Calculated properties

With r2SCAN+D4, we obtain for a sheet of GaTeSiAs (space group P3m1) (3 layers) (remark: doubtful) an ionisation energy of 5.55 eV. Calculations on a (11-20)-oriented AlGa3As4 surface (space group #156) (film thickness 10.0 Å) with PBE0@PBE yield a CBM depth below vacuum of 3.32 eV. Calculations on a neutral In vacancy (site 7 of 7) in In7P2Sb5 (space group Cm) (42-atom cell, from the pure elements) with PET-OMat-S (machine-learned potential) yield an E_f of 2.40 eV. With PBEsol, we obtain for Sn3RuFe2 (space group #74) a density of states N(E) averaged over approximately EF ± 0.4 eV of 0.756 states/eV per atom, a spin polarization ratio near the Fermi energy of -58.04 %, a highest Γ-point phonon frequency of the simulation cell of 259.4 1/cm, a largest atomic spin magnetic moment of 2.194 μ_B and a ΔE_mix vs. P6/mmm FeSn and P6/mmm RuSn of -47.28 meV atom⁻¹.